Computed values

1. BaPdInZn2 (I4mm, tetragonal): hybrid DFT (HSE06) (remark: without LO-TO splitting) maximum zone-center phonon frequency (no LO-TO splitting) 155 cm-1
2. Ba2SeH2 (I4/mmm), -1% biaxial strain in the (100) plane: hybrid DFT (HSE06) calculated Eg^dir 2.943 eV, ΔE vs. the undeformed cell 1.277 meV atom⁻¹, average in-plane stress (σxx + σyy)/2 (tensile > 0) -0.860 GPa
3. Sr3Ti2ZrO9 (P-3m1, trigonal): rigid-ion Morse (force field) (remark: without LO-TO splitting) maximum zone-center phonon frequency (no LO-TO splitting) 899 cm-1
4. Mg2Hg3STe4 (R3m): DFT (r2SCAN) lowest zone-centre optic mode frequency (negative when imaginary) 14.82 cm-1
5. ScHfZnCd (P4mm, tetragonal), on the lattice of ScHfZnIn: DFT (r2SCAN) basal-plane resistivity due to electron-phonon scattering at 300 K 30.85 μΩ-cm, phonon resistivity ρph parallel to c at T = 300 K 30.47 μΩ-cm, electron-phonon mass enhancement parameter λ 0.351, electron MFP at 300 K 5.905 nm
6. RhPdAg4 (Pmmm): DFT (LDA) atomic volume 15.3 A^3/atom
7. Ni2HfAs2 (P-3m1, trigonal): DFT (PBEsol) lowest zone-centre optic mode frequency (negative when imaginary) 87.97 cm-1
8. ordered Mg0.5Cd0.5Se (P4/mmm, tetragonal): DFT (PBEsol) average DOS within approximately ±0.2 eV of the Fermi level 0.160 states/eV per atom, avg. Fermi velocity vF 3.445 10⁵ m/s
9. MnOsSi4 (P4/mmm, tetragonal): MACE-MPA-0 (machine-learned potential) c44 103.3 GPa, Poisson's ratio (Voigt–Reuss–Hill average) 0.264, polycrystalline P-wave velocity 7.007 km s⁻¹, transverse sound velocity vt of the polycrystalline aggregate 3.967 km s⁻¹, Debye temperature (elastic) 546.2 K
10. CuNbAl2 (P4/mmm, tetragonal): DFT (PBEsol) ρ0λ averaged over transport directions 16.47 10⁻¹⁶ Ω m², ρ0λ within the basal plane 17.26 10⁻¹⁶ Ω m², ρ × λ parallel to the c axis 15.07 10⁻¹⁶ Ω m², Poisson's ratio (Voigt–Reuss–Hill average) 0.242, polycrystalline P-wave velocity 6.715 km s⁻¹, transverse sound velocity vt of the polycrystalline aggregate 3.918 km s⁻¹
11. RuNi2AgAl4 (P4/mmm, tetragonal): rev-vdW-DF2 average DOS within approximately ±0.2 eV of the Fermi level 0.484 states/eV per atom
12. anhydrous copper nitroprusside (FeCuC5N6O): DFT (r2SCAN) (remark: without LO-TO splitting) maximum zone-center phonon frequency (no LO-TO splitting) 2280 cm-1